Simulation summary

Q: What does LDA give for MnAlBSnO6 (space group No. 146)?
A: The largest local magnetic moment (spin contribution) is 4.354 μ_B.

Task: estimate the PBEsol+SOC result for Cs2MnF4 (cesium tetrafluoromanganate(II)) (space group No. 139).
Answer: largest local magnetic moment (spin contribution) 4.506 μ_B and maximum absolute local orbital moment 0.001 μ_B

Q: What does LDA+U give for Sc2NiAlO6 (space group R3)?
A: The largest local magnetic moment (spin contribution) is 2.132 μ_B.

Task: estimate the PBEsol result for Ba2IrInO6 (space group No. 12).
Answer: largest local magnetic moment (spin contribution) 1.056 μ_B

Task: estimate the r²SCAN result for Ba2RuFeO6 (space group No. 139).
Answer: largest local magnetic moment (spin contribution) 4.035 μ_B

Task: estimate the r²SCAN result for β-nickel oxalate.
Answer: largest local magnetic moment (spin contribution) 1.691 μ_B and median optical transition energy E_med 9.151 eV

Task: estimate the PBEsol result for Ni2CoGaO6 (space group No. 146).
Answer: largest local magnetic moment (spin contribution) 1.086 μ_B

Q: What does HSE06 give for TlCoF6 (space group No. 148)?
A: The largest local magnetic moment (spin contribution) is 3.319 μ_B.